Computed values

With PBE+D3(BJ), we obtain for CdBr2 (P-3m1) a heat of formation of -1.07 eV atom⁻¹. Experimentally, CdBr2 (R-3m) has a formation enthalpy of -314 kJ/mol (298 K).
Calculations on Cs4PtPd (R-3m) with PBE (remark: doubtful: it includes the strain energy of another functional's geometry) yield a heat of formation of -0.07 eV atom⁻¹.
With WC, we obtain for PbSi5N8 (R-3m) (remark: doubtful: it includes the strain energy of another functional's geometry) a heat of formation of -0.53 eV atom⁻¹.
Calculations on Hf₃MoSi₄ (#6) with PBEsol (remark: doubtful: it includes the strain energy of another functional's geometry) yield a heat of formation of -0.70 eV atom⁻¹.